Calculated properties

When a neutral Al vacancy (next to 2 As and 2 P) in monoclinic InAl$_2$P$_2$As (#8) (36-atom supercell) is calculated with HSE06 hybrid DFT (remark: doubtful: the moment doesn't fit the electron count, so bands are partly filled on this k-mesh), the calculated max. energy gap near E$_F$ is 1.075 eV, the calculated energy gap between occupied and unoccupied states is 0.000 eV, the total spin magnetic moment of the cell is 2 μB and the maximum atom-resolved spin moment is 0.306 μB.
We ran r2SCAN+rVV10 on a tetragonal La$_2$Ni$_2$Ga(100) slab (#127) (d$_{slab}$ = 10.8 Å) and found that its γ$_{surf}$ is 1.34 J/m².
When Sb-site Al in cubic Zr$_6$BiSb (#200) (substitution level 1/8) is calculated with DFT (PBEsol), the average DOS within approximately ±0.4 eV of the Fermi level is 1.311 states/eV per atom.
We ran r2SCAN meta-GGA on Cu-site Co in orthorhombic Ni$_3$CuAl$_4$ (#47) (substitution level 1/4) and found that its average DOS within approximately ±0.4 eV of the Fermi level is 0.381 states/eV per atom.
When a neutral Au vacancy in Sc4AuSe3 (P2/c) (32-atom cell) is calculated with HSE06 hybrid DFT, the average DOS within approximately ±0.4 eV of the Fermi level is 0.426 states/eV per atom.
When a (100)-oriented film of Sr$_2$Pd$_2$Bi$_3$ (~11 Å thick, indexed on the ordered crystal's axes, outermost Bi replaced by P) is calculated with DFT-LDA (remark: doubtful), the average DOS within approximately ±0.2 eV of the Fermi level is 0.328 states/eV per atom.
We ran HSE12s on a (001) film of CoNi2Al2 (about 7 Å thick (on the ordered crystal's own axes), with Cu for the outermost Ni) and found that its average DOS within approximately ±0.2 eV of the Fermi level is 0.234 states/eV per atom, its spin polarization P close to the Fermi level is -22.52 % and its maximum atom-resolved spin moment is 1.604 μB.
When orthorhombic Au$_3$AgBi$_2$In$_2$ (#47) is calculated with DFT (PBEsol) (remark: doubtful: the cell and its end members may not have kept one structure), the mixing enthalpy with respect to Pmmm Au$_3$Ag$_3$In$_2$ and Pmmm Au$_3$Bi$_3$In$_2$ is 46.53 meV per atom.